Calculated properties

We ran r2SCAN meta-GGA on Se_S (site 4 of 5) in a sheet of niobium tungsten molybdenum sulfide Nb2W2MoS10 (1 out of 20) and found that its lattice constant a is 3.270 Å, its lattice constant b is 14.26 Å, its height between the outermost atoms is 3.288 Å, its mean distance from the doped site to its 3 nearest neighbours is 2.574 Å and its change in area per atom is 0.383 %. When orthorhombic ordered Hf0.75Zr0.25Al3 in Amm2 is calculated with DFT (PBE), the density of states within about 0.4 eV of the Fermi level is 0.299 states/eV per atom and the energy of mixing from ZrAl3 and HfAl3 in the Fmmm structure is -0.044 meV/atom.